Formula, Space group, Case, Functional, net magnetization [μB/atom]
MgNi5, -, "(010) film, about 11 Å thick, with Pd for the outermost Ni", r2SCAN, 0.33
Ba2FeO2F2, I4/mmm, -, r2SCAN, 0.54
Rb2NiCl5, No. 107, -, PBEsol, 0.12
PtCoGe, -, "(010)-oriented film, ~9 Å thick, indexed on the ordered crystal's axes, outermost Co replaced by Ru", HSE06, 0.53